alpha-Al2O3 (space group R-3c), interstitial P, charge +3, no free-carrier scattering, averaged over directions
functional: PBEsol (partly with r²SCAN force constants) + T-matrix and Boltzmann transport
remark: the same calculation in r2SCAN missed its lab check on dopants that give free carriers; the defect's scattering is probably a little low
κ$_{lat}$(300 K) at a defect concentration of 1×10¹⁷ cm⁻³: 36.4 W/(m K)
phononic thermal conductivity at 300 K with 1 × 10¹⁸ defects per cubic centimeter: 36.2 W/(m K)
k$_L$ (300 K, defect conc. 1e19 cm⁻³): 34.5 W/(m K)
lattice thermal conductivity κ$_L$ (300 K, 1e20 defects/cm³): 25.7 W/(m K)
κ$_{ph}$ (T = 300 K, n$_{def}$ = 1 × 10²¹ cm⁻³): 13.2 W/(m K)

3C-SiC, K$_{C}$, N$_{defect}$ = 1e20 cm^-3, charge state +3, free-carrier scattering omitted
functional: r²SCAN + T-matrix and Boltzmann transport
remark: this method missed its lab check on dopants that give free carriers; the defect's scattering is probably a little low; may not be converged in the phonon mesh
lattice thermal conductivity at 300 K with a boundary scattering length of 20 nm: 27.9 W/(m K)
lattice thermal conductivity at 300 K with a boundary scattering length of 100 nm: 59.7 W/(m K)
lattice thermal conductivity at 300 K with a boundary scattering length of 1000 nm: 98.9 W/(m K)

wurtzite GaN (space group P6$_3$mc), Cl$_{N}$, N$_{defect}$ = 1e20 cm^-3, charge state +2, free-carrier scattering omitted
functional: HSE06 (partly with r²SCAN force constants) + T-matrix and Boltzmann transport
remark: the same calculation in r2SCAN missed its lab check on dopants that give free carriers; the defect's scattering is probably a little low
lattice thermal conductivity perpendicular to the c axis at 300 K: 125 W/(m K)
c-axis lattice thermal conductivity κ$_L$ at 300 K: 119 W/(m K)

c-Si, Ni$_{i}$, neutral, defect concentration 1 × 10²⁰ cm⁻³
functional: HSE06 (partly with r²SCAN force constants) + T-matrix and Boltzmann transport
remark: the same calculation in r2SCAN missed its lab check; rough, as an atom is too loosely held to be harmonic
lattice thermal conductivity at 300 K with a boundary scattering length of 20 nm: 13.8 W/(m K)
lattice thermal conductivity at 300 K with a boundary scattering length of 100 nm: 26.7 W/(m K)
lattice thermal conductivity at 300 K with a boundary scattering length of 1000 nm: 44.3 W/(m K)

β-Si$_3$N$_4$, Sn$_{Si}$, charge state 0, orientational average
functional: PBEsol (partly with r²SCAN force constants) + T-matrix and Boltzmann transport
remark: the same calculation in r2SCAN missed its lab check; may not be converged in the phonon mesh; this method makes the pure crystal's conductivity far too high
κ$_{lat}$(300 K) at a defect concentration of 1×10¹⁷ cm⁻³: 162 W/(m K)
phononic thermal conductivity at 300 K with 1 × 10¹⁸ defects per cubic centimeter: 156 W/(m K)
k$_L$ (300 K, defect conc. 1e19 cm⁻³): 122 W/(m K)
lattice thermal conductivity κ$_L$ (300 K, 1e20 defects/cm³): 58.0 W/(m K)

wurtzite AlN, B$_{N}$, defects of charge -2, no scattering by free electrons or holes, mean over crystal directions
functional: PBEsol (partly with r²SCAN force constants) + T-matrix and Boltzmann transport
remark: the same calculation in r2SCAN missed its lab check on dopants that give free carriers; the defect's scattering is probably a little low; the change in the bonds probably reaches beyond the atoms calculated
κ$_{lat}$(300 K) at a defect concentration of 1×10¹⁷ cm⁻³: 312 W/(m K)
phononic thermal conductivity at 300 K with 1 × 10¹⁸ defects per cubic centimeter: 308 W/(m K)
k$_L$ (300 K, defect conc. 1e19 cm⁻³): 275 W/(m K)
lattice thermal conductivity κ$_L$ (300 K, 1e20 defects/cm³): 162 W/(m K)
κ$_{ph}$ (T = 300 K, n$_{def}$ = 1 × 10²¹ cm⁻³): 56.1 W/(m K)

zinc-blende BP, phosphorus monovacancy (V_P), defect charge +1, carrier-phonon scattering not included
functional: HSE06 (partly with r²SCAN force constants) + T-matrix and Boltzmann transport
remark: the same calculation in r2SCAN missed its lab check on dopants that give free carriers; from a small supercell, whose images affect the defect strongly; a lower structure may have been missed; this charge state may not be the stable one
κ$_{lat}$(300 K) at a defect concentration of 1×10¹⁷ cm⁻³: 532 W/(m K)
phononic thermal conductivity at 300 K with 1 × 10¹⁸ defects per cubic centimeter: 503 W/(m K)
k$_L$ (300 K, defect conc. 1e19 cm⁻³): 360 W/(m K)
lattice thermal conductivity κ$_L$ (300 K, 1e20 defects/cm³): 152 W/(m K)
κ$_{ph}$ (T = 300 K, n$_{def}$ = 1 × 10²¹ cm⁻³): 48.6 W/(m K)

β-Ga$_2$O$_3$, As$_{Ga}$, charge-neutral defects at octahedral gallium sites, mean over crystal directions
functional: r²SCAN + T-matrix and Boltzmann transport
remark: this method missed its lab check
κ$_{lat}$(300 K) at a defect concentration of 1×10¹⁷ cm⁻³: 18.7 W/(m K)
phononic thermal conductivity at 300 K with 1 × 10¹⁸ defects per cubic centimeter: 18.7 W/(m K)
k$_L$ (300 K, defect conc. 1e19 cm⁻³): 18.5 W/(m K)
lattice thermal conductivity κ$_L$ (300 K, 1e20 defects/cm³): 16.6 W/(m K)
κ$_{ph}$ (T = 300 K, n$_{def}$ = 1 × 10²¹ cm⁻³): 10.9 W/(m K)

wurtzite ZnO, C$_{Zn}$, defect charge +2, C in a relaxed off-site position, scattering by free carriers excluded, 1e20 defects per cm³
functional: PBEsol (partly with r²SCAN force constants) + T-matrix and Boltzmann transport
remark: the same calculation in r2SCAN missed its lab check on dopants that give free carriers; the defect's scattering is probably a little low; rough, as an atom is too loosely held to be harmonic
lattice thermal conductivity perpendicular to the c axis at 300 K: 13.6 W/(m K)
c-axis lattice thermal conductivity κ$_L$ at 300 K: 18.6 W/(m K)

diamond (C), Mo$_{C}$, charge state 0, 2 unpaired spins, defect concentration 1e20 cm⁻³
functional: r²SCAN + T-matrix and Boltzmann transport
remark: this method missed its lab check; leaves out scattering by the defect's spin or reorientation
lattice thermal conductivity κ$_L$ at 300 K in the mass-only approximation for defect scattering: 553 W/(m K)
lattice thermal conductivity at 300 K with defect scattering from force-constant changes only: 690 W/(m K)

zinc-blende InP, Gd$_{In}$, neutral, defect concentration 1 × 10²⁰ cm⁻³
functional: r²SCAN + T-matrix and Boltzmann transport
remark: this method missed its lab check
lattice thermal conductivity at 300 K with a boundary scattering length of 20 nm: 3.90 W/(m K)
lattice thermal conductivity at 300 K with a boundary scattering length of 100 nm: 8.39 W/(m K)
lattice thermal conductivity at 300 K with a boundary scattering length of 1000 nm: 15.2 W/(m K)

wurtzite InN (space group P63mc), Mg on In's site, charge -1, no free-carrier scattering, averaged over directions
functional: r²SCAN + T-matrix and Boltzmann transport
remark: this method missed its lab check on dopants that give free carriers; the defect's scattering is probably a little low
κ$_{lat}$(300 K) at a defect concentration of 1×10¹⁷ cm⁻³: 118 W/(m K)
phononic thermal conductivity at 300 K with 1 × 10¹⁸ defects per cubic centimeter: 116 W/(m K)
k$_L$ (300 K, defect conc. 1e19 cm⁻³): 104 W/(m K)
lattice thermal conductivity κ$_L$ (300 K, 1e20 defects/cm³): 67.3 W/(m K)
κ$_{ph}$ (T = 300 K, n$_{def}$ = 1 × 10²¹ cm⁻³): 27.5 W/(m K)